DFT results

[r²SCAN+rVV10] Zn2TeO3Br2 in No. 56: theoretical monolayer band gap = 3.81 eV, theoretical energy gap of an isolated layer including spin–orbit effects = 3.71 eV
[r²SCAN] SrAs2O6 in P63/mcm, (10-10) surface, ending in 2 O over As: γ_surf = 0.90 J m⁻²